When tetragonal ZrSnTe (P4/nmm) is calculated with r2SCAN, the resistivity rise at 300 K is 0.36 % per K, the resistivity at 77 K is 5.3 μΩ cm, the resistivity of 8nm wire along best of three axes at 300 K is 66 μΩ cm, the current weighted mean free path at 300 K is 14 nm, the Drude lifetime at 300 K is 32 fs and the electronic thermal conductivity by Wiedemann Franz at 300 K is 23 W/(m K).
When electrons in Na3Rh(NO2)6 (R-3m) is calculated with HSE06+SOC (remark: The electrons are so heavy that they may hop rather than move in bands, which the calculation assumes), the Seebeck coefficient at 300 K (doping 1e+18 per cm³) is -801 μV/K, the Seebeck coefficient at 300 K (doping 1e+19 per cm³) is -602 μV/K, the Seebeck coefficient at 300 K (doping 1e+20 per cm³) is -403 μV/K and the Seebeck coefficient at 300 K (doping 1e+21 per cm³) is -200 μV/K.
When p-type conduction in chalcopyrite CuAlS2 is calculated with r2SCAN+SOC, the highest power factor over relaxation time (300 K) is 12 ×10¹⁰ W/(m K² s), the highest power factor over relaxation time (600 K) is 34 ×10¹⁰ W/(m K² s) and the highest power factor over relaxation time (900 K) is 46 ×10¹⁰ W/(m K² s).
When holes in MgTiTeO6 (P-31c) is calculated with r2SCAN+SOC (remark: The holes are so heavy that they may hop rather than move in bands, which the calculation assumes), the highest power factor over relaxation time (300 K) is 30 ×10¹⁰ W/(m K² s), the highest power factor over relaxation time (600 K) is 36 ×10¹⁰ W/(m K² s) and the highest power factor over relaxation time (900 K) is 36 ×10¹⁰ W/(m K² s).
We ran r2SCAN on monoclinic NiRuSe4 (P21/c) (at a temperature of 300 K) and found that its cubic forces at classical thermal displacements percent of harmonic is 13, its four phonon percent of heat carrying phonons scattering is 7 and its tunnelling percent of conductivity is 1.
When LiFeP2O7 (P21) (at 600 K) is calculated with r2SCAN+U, the lattice thermal conductivity (a) is 2.4 W/(m K), the lattice thermal conductivity (b) is 2.0 W/(m K) and the lattice thermal conductivity (c) is 2.3 W/(m K).
When orthorhombic C8H12CoN2O4S (Pmc21) is calculated with r2SCAN+rVV10, the energy above hull is 163 meV/atom, the cohesive energy is 4.66 eV/atom and the density is 1.95 g/cm³.
We ran r2SCAN+SOC on rhombohedral SrCa8Sb6 (R-3) and found that its undoped Seebeck coefficient (a, 900 K) is -159 μV/K and its undoped Seebeck coefficient (c, 900 K) is 321 μV/K.
We ran r2SCAN+SOC on marcasite-type RuSb2 (Pnnm) (remark: The undoped crystal's own electrons and holes change the coefficient by 10 μV/K or more up to 10¹⁸ per cm³ at 300 K, up to 10²⁰ at 600 K and up to 10²⁰ at 900 K, and the second set's often at heavier doping and lower temperature too. Those values hang on the gap, and on giving electrons and holes the same relaxation time. HSE06 gives these bands a gap of 0.52 eV) and found that its undoped Seebeck coefficient (300 K) is 88 μV/K, its undoped Seebeck coefficient (600 K) is 82 μV/K and its undoped Seebeck coefficient (900 K) is 70 μV/K.
When Na4Al3Ge3O12I sodalite is calculated with r2SCAN, the mean phonon frequency (Na) is 181 cm-1, the mean phonon frequency (Al) is 488 cm-1, the mean phonon frequency (Ge) is 307 cm-1, the mean phonon frequency (O) is 482 cm-1 and the mean phonon frequency (I) is 54 cm-1.
We ran HSE06+SOC on p-type conduction in rhombohedral Ba3Ta2O8 (R-3m) and found that its Seebeck coefficient at 300 K (doping 1e+18 per cm³) is 781 μV/K, its Seebeck coefficient at 300 K (doping 1e+19 per cm³) is 582 μV/K, its Seebeck coefficient at 300 K (doping 1e+20 per cm³) is 384 μV/K and its Seebeck coefficient at 300 K (doping 1e+21 per cm³) is 189 μV/K.
We ran r2SCAN on rhombohedral LuSF (R-3m) (at a temperature of 300 K) and found that its frequency below which heat is carried in 100 nm grains (50%) is 67 cm-1 and its frequency below which heat is carried in 100 nm grains (90%) is 135 cm-1.
We ran r2SCAN+SOC on p-type conduction in monoclinic LiGaAs2O7 (C2) and found that its highest power factor over relaxation time (300 K) is 13 ×10¹⁰ W/(m K² s), its highest power factor over relaxation time (600 K) is 19 ×10¹⁰ W/(m K² s) and its highest power factor over relaxation time (900 K) is 19 ×10¹⁰ W/(m K² s).
We ran r2SCAN on beta-Na2S2 (P63/mmc) (at a temperature of 300 K) and found that its lattice thermal conductivity within one 100 nm grain (a) is 1.9 W/(m K), its lattice thermal conductivity within one 100 nm grain (b) is 1.9 W/(m K) and its lattice thermal conductivity within one 100 nm grain (c) is 1.1 W/(m K).
When MgZnTe2 (R3m) (at 300 K) is calculated with r2SCAN+rVV10, the cubic forces at classical thermal displacements percent of harmonic is 22, the four phonon percent of heat carrying phonons scattering is 18 and the tunnelling percent of conductivity is 1.
When monoclinic NiV2O6·4H2O (C2/c) is calculated with r2SCAN+U and HSE06, the static dielectric constant is 7.0.